First-principles data

Compound  Symmetry  Method  Result
Mg3Fe8Al  P3m1  r²SCAN  crystal density 5.39 g/cm³; decomposition energy (negative if stable) 174 meV per atom; cohesive energy Ec 3.73 eV/atom; N(EF) 0.64 per eV per atom
Ag2CdSiSeS3  Pmn21  r2SCAN+rVV10  crystal density 4.86 g/cm³; decomposition energy (negative if stable) 16 meV per atom; cohesive energy Ec 3.57 eV/atom